| Compound | Space group | Functional | Calculated band gap [eV] |
|---|---|---|---|
| In3AlSb2As2 | Pmm2 | r2SCANh | 0.7 |